DFT-r2SCAN run on sapphire (aluminium oxide), Tc on the Al site (Tc_{Al}), most stable configuration of each charge state (remark: the supercell may bias an open shell's anisotropy; not checked against measurements) finished: lowest eigenvalue of the elastic dipole tensor in charge state 0 (positive for lattice expansion) = 11.2 eV, middle principal value of the elastic dipole tensor Pij at q = 0 (positive = expands the crystal) = 12.8 eV, largest principal value of the elastic dipole tensor in charge state 0 (positive for lattice expansion) = 13.5 eV